r2SCAN+rVV10 run on K₃SmAs₂S₈ (C2/c) finished: arsenic electric field gradient (Vzz) = -4.19 ×10²¹ V/m², EFG asymmetry parameter η at the As site = 0.17, magnitude of the As quadrupole coupling constant = 31.5 MHz, highest-frequency As NQR line = 15.8 MHz